First-principles data

At the DFT-PBEsol level, an anatase cell of 8 TiO$_2$ units with 5 of its titanium atoms replaced by germanium (one SQS realization, zero-stress geometry, s.g. P2, axes in the parent anatase setting with a ≤ b) (remark: not checked against measurements) shows a lattice constant a of 3.732 Å, a lattice constant b of 3.732 Å, a lattice constant c of 9.359 Å, a volume per formula unit of 32.59 Å³ and a largest deviation of a cell angle from 90° of 0.1 degrees.
According to DFT-HSE06, the nitrogen–vacancy complex (N$_{Si}$–Vac$_{Si}$) in silicon-I (charge 0, spin 1/2, about Cs symmetry, nucleus: Si with 3 Si at 2.33 to 2.34 Å, with the most spin) (remark: the isotropic part lacks core polarization) has a principal ²⁹Si hyperfine value (smallest in size) of -236 MHz, a principal ²⁹Si hyperfine value (middle in size) of -236 MHz and a principal ²⁹Si hyperfine value (largest in size) of -407 MHz.
According to PBE0-D3(BJ)/SMD//B3LYP-D4, the aqueous cleavage of the Si-N bond of Si(NH2)(OH)2-NH2 (a cluster model of silicon nitride) by HF2⁻ (3 further explicit waters, etchant at 1 mol/L, associative path) (remark: this method missed its lab check; ωB97M-V's Si-N barriers are far below those from measured etch rates) has a Gibbs energy barrier at 25 °C (largest rise from the reactants or any minimum reached first) of 43.6 kJ/mol and a log10 of the Eyring rate per bond in s⁻¹ (25 °C, 1 mol/L of etchant) of 5.2.
At the PBE0-D3(BJ)//ωB97X-D3(BJ) level, gaseous Ta(NtBu)Br2⁻ (singlet, anion of: dibromo(tert-butylimido)tantalum) (remark: a ground state's spin is unsure) shows an electronic energy of the triplet relative to the singlet of 0.03 eV.
At the r2SCAN+rVV10//rev-vdW-DF2 level, CHCHCCHCH/HfSi(210) (Si termination, lattice parameters b < c < a) (remark: the same calculation in rev-vdW-DF2 missed its lab check) shows a formation energy (against CH4(g) and H2(g)) of 5.77 eV.
According to RPBE//rev-vdW-DF2, the surface reaction Al(CH$_3$)$_3$Cl* → Al(CH$_3$)$_3$* + Cl* on the Al-terminated γ-TiAl(110) surface (remark: this method puts whole depositions too far uphill) has a reaction energy (each species adsorbed separately) of 0.05 eV.
At the HISS level, interstitial C in α-quartz SiO2 (P3221) (net spin 0 μB at charge +2 and 1 μB at charge +1) (remark: the same atoms are lower as another defect; one charge is never the lowest (negative U); such values missed their lab check) shows a relaxation energy (charge +2, from the geometry of charge +1) of 4.42 eV and a relaxation energy (charge +1, from the geometry of charge +2) of 2.42 eV.
According to r2SCAN+rVV10 with PBEsol's Born charges and ε∞, TiO$_2$:Al (rutile, 2 Al_Ti + 1 V_O in 16 f.u.) (most stable configuration found, (101)-oriented film, -2% in-plane biaxial strain, P1 symmetry, axes of the ideal rutile cell, monodomain at 0 K and fixed strain) (remark: this method missed its lab check; the rutile cell can't hold a distortion that may lower it; for one orientation of the dopants; the cell is polar, so this may be a frozen ferroelectric's response; r2SCAN+rVV10 missed a lab check of how strain shifts anatase's soft mode; undoped rutile TiO2 comes out much too soft) has a polarization induced by 1 MV/cm (normal to the film, in the softer sense) of 15.76 μC/cm² and an energy density stored at 1 MV/cm (normal to the film, in the softer sense) of 6.66 J/cm³.